DFT results

molybdenum ditelluride, two-dimensional crystal by DFT (LDA) => E_form -0.3 eV atom⁻¹
Th2N2BrCl in P4mm, superlattice, 1/1 stacking by DFT-r2SCAN => E_form -2.4 eV atom⁻¹
half-Heusler NiZnSb by DFT (LDA) (remark: doubtful: it includes the strain energy of another functional's geometry) => E_form -0.2 eV atom⁻¹
LiAgF in C2/m, superlattice, 2/2 stacking by SCAN (remark: doubtful: it includes the strain energy of another functional's geometry) => E_form -1.8 eV atom⁻¹
Ni3SeS in R32, superlattice, 2/2 stacking by PET-OMat-S (machine-learned potential) => E_form -0.3 eV atom⁻¹
Sn2Pb2Se2TeS in P4/mmm, superlattice, 1/1 stacking by DFT-PBEsol => E_form -0.4 eV atom⁻¹
CsSnBr2Cl in P4/mmm by DFT-r2SCAN => E_form -1.5 eV atom⁻¹
Ag4CoCuSn2 in Pm, superlattice, 1/1 stacking by DFT-r2SCAN (remark: doubtful: it includes the strain energy of another functional's geometry) => E_form 0.2 eV atom⁻¹
Nb2W4IrPt in Pm by PET-OMat-S (machine-learned potential) => E_form -0.1 eV atom⁻¹
Li2SrTaNbO7 in I4mm, superlattice, 1/1 stacking by DFT-PBEsol => E_form -2.8 eV atom⁻¹
NbMoS4 in Cm by optB88-vdW (remark: doubtful: it includes the strain energy of another functional's geometry) => E_form -1.1 eV atom⁻¹
Nb2HfCN2 in I4/mmm by PET-OMat-S (machine-learned potential) => E_form -1.0 eV atom⁻¹